Simulation summary

SCAN predicts that WCrO4 (Cmmm) (remark: doubtful: the cell's symmetry or starting geometry may have kept it from a lower structure) has a D(E) averaged from about 0.4 eV below to about 0.4 eV above EF of 0.155 states/eV per atom and a highest spin magnetic moment among all atomic sites of 2.783 μB. DFT (r2SCAN) predicts that TaNb2Ru9 (Cmmm) (-0.8% (100) biaxial strain) has a longest Nb–neighbour distance in the first coordination sphere of 2.756 angstrom and a strain along the (100) plane normal of 0.589 %. DFT (PBEsol) gives Fe4O5 (Cmcm) a magnetization M of 1.56 μB/atom. DFT (PBEsol) gives Sr2HfTiO6 (P4mm) (remark: doubtful) a me* of 0.63 m₀.